Task: estimate the r²SCAN+rVV10 result for the yttrium scandium oxide YSc2O4 in No. 65.
Answer: V/N 12.9 Å^3/atom